| compound | symmetry | system | method | remark | result |
|---|---|---|---|---|---|
| CH3CHOH on F/Rh(111) at an F precoverage of 9.9 atoms/nm² | - | A = 1.01 nm² | rev-vdW-DF2 | includes a transfer of charge that depends on the cell, and is probably overstated | maximum C-H bond length within the adsorbate 1.10 Å; d_C–C of the adsorbed species 1.46 Å; carbon–oxygen bond length in the adsorbate 1.26 Å; oxygen–hydrogen bond length in the adsorbate 1.07 Å |
| an extra Sc atom in amorphous La2O3 | - | charge +3, Fermi level at mid-gap, mean over cells' lowest sites | PBEsol on r2SCAN geometries | not checked against measurements; a learned potential made the glass; the glass settled further in some cells; this method may prefer other sites | E_sol (ref. bulk Sc) -6.07 eV; solution energy with a gas-phase Sc atom as reference -10.61 eV |
| the reaction HCOOH* → HCOO* + H* on Mo(110) precovered with 1.1 PhMe per nm² | - | 1.75 nm² cell | r2SCAN+rVV10//rev-vdW-DF2 | not checked against measurements | surface reaction energy ΔE, each adsorbate in its own cell -1.31 eV |
| Ru | P6_3/mmc | complex of an interstitial C atom and a substitutional S_Ru defect, 96-site supercell, pair distance 4.73 Å, no shared host neighbors, C coordinated to 6 Ru | PBEsol on rescaled r2SCAN geometries | not checked against measurements; the interaction reaches far, so further shells and periodic images may matter | binding energy E_b (positive values indicate an attractive interaction) 0.184 eV |